Computed values

crystal	symmetry	case	functional	remark	result
α-cristobalite SiO$_{2}$(101) surface with 4.9 single silanol groups per nm²	-	band of the antisymmetric C-H stretch of CH3 bonded to C (2 modes per cell) at the reacting site after the step O-H* + Si(nPr)Cl3 → O-Si(nPr)Cl2* + HCl, 1.6 nm² cell	r2SCAN+rVV10	the product may have lower forms	average length of the bonds undergoing the stretching vibration 1.094 angstrom; bond-parallel Cartesian force constant k$_{∥}$ between the two bonded atoms 29.7 eV/Å²
Co–Rb pair (neutral atoms, isolated)	-	lowest electronic state found, relative to the separate atoms	scalar-relativistic Hartree-Fock	not checked against measurements	interaction energy at a separation of 1.2 Å 49.05 eV; interaction energy at a separation of 1.3 Å 33.84 eV; interaction energy at a separation of 1.4 Å 23.64 eV; interaction energy at a separation of 1.5 Å 17.06 eV; interaction energy at a separation of 1.6 Å 12.61 eV; interaction energy at a separation of 1.8 Å 7.354 eV
the reaction Zn(C2H5)(hfac)* → Zn(C2H5)* + hfac* on Rh(111)	-	hfac: hexafluoroacetylacetonate	RPBE//rev-vdW-DF2	the reactant is unbound in this method, so this means little	intrinsic activation energy of the surface step, from the adsorbed reactant 0.01 eV
monoclinic HfO2	P21/c	Si on Hf's site next to interstitial N, charge 0, spin 1/2, about C1 symmetry, nucleus: O with 1 N at 1.33 Å and 2 Hf at 2.14 to 2.15 Å, 1.33 Å from the atom with the most spin	PBEsol on HSE06 geometries	this charge is never the stable one	a$_{iso}$(¹⁷O) -5.93 MHz; ¹⁷O anisotropic hfi parameter (A∥ − a)/2 -33.5 MHz; net spin within the atom's Voronoi cell 0.195 electrons
amorphous InGaZnO4	-	H atom (of a hydroxyl; nearest O at 0.966 and 2.26 Å; its O has Zn at 2.02 Å (which has 3 O), Zn at 2.14 Å (5 O), In at 2.37 Å (6 O)) at interstitial H (charge -1; as a hydroxyl; nearest metals Zn at 2.5 Å, Ga at 2.7 Å, Zn at 2.7 Å, In at 2.8 Å and Zn at 2.8 Å)	LAK on r2SCAN geometries	such values missed their lab check, which had only other elements; a learned potential made the glass; metals trap two of the electrons, and in HSE06 such forms are almost never as stable as charge +1; includes a lasting rearrangement of the glass	²H NMR quadrupolar coupling parameter C_Q 0.304 MHz; electric-field-gradient (EFG) asymmetry η 0.02
a Ge dangling bond (backed by two Ge and one Si) near the interface of SiO2 on relaxed Si0.25Ge0.75(001)	-	0.5 Å into the Si0.25Ge0.75 from interface 2, total charge +1, reaction: Ge-H + H in a bond of the channel → bare Ge + H2	HISS	one path at one site in one model; the same calculation in HSE06 missed its lab check	initial state energy (E$_{IS}$) with respect to the isolated neutral DB, gaseous H$_{2}$ and a hole at the Si$_{0.25}$Ge$_{0.75}$ valence band edge -0.46 eV; E(TS) − E(neutral DB) − E(H$_{2}$, gas) − E(hole at Si$_{0.25}$Ge$_{0.75}$ VBM) 1.21 eV; E$_{FS}$ relative to isolated DB⁰ + H$_{2}$(g) + h⁺ at the Si$_{0.25}$Ge$_{0.75}$ VBM 0.34 eV
monoclinic ZrO$_{2}$	-	interstitial W atom, in the lowest form on its migration path	PBEsol	a rival form or path lies close; not checked against measurements	trace of the relaxation volume tensor for q = +2, E$_{F}$ at the VBM 14.0 Å³; ΔV$_{rel}$ (q = +2, E$_{F}$ = E$_{C}$) 15.9 Å³
the reaction CH3CH(CH3)OH* → CH3CH(CH2)OH* + H* on Ir(111) precovered with 11.6 F per nm²	-	1.03 nm² cell	harmonic transition-state theory on r2SCAN+rVV10//rev-vdW-DF2	the same calculation in rev-vdW-DF2 missed its lab check on clean surfaces' barriers; may be too fast, as any rise to the separated fragments isn't counted	log10(k$_{1}$/s⁻¹), forward step, T = 200 °C 8.8; log10(k$_{1}$/s⁻¹), forward step, T = 300 °C 9.5; log10(k$_{1}$/s⁻¹), forward step, T = 400 °C 10.0